DFT results

| crystal | system | method | remark | ¹¹⁵In NMR quadrupolar coupling parameter C_Q [MHz] |
|---|---|---|---|---|
| amorphous In2O3 | In atom (bonded to 5 O; 3.03 Å from the defect) at an O vacancy (charge 0; the missing O was bonded to 4 In; nearest metals In at 1.8 Å, In at 2.2 Å, In at 2.9 Å, In at 3.0 Å and In at 3.1 Å) | HSE06 on r²SCAN geometries | such values missed their lab check, which had only other elements; a learned potential made the glass; it may ionize in a larger cell; includes a lasting rearrangement of the glass; the sign means little, as η is near 1 | -357 |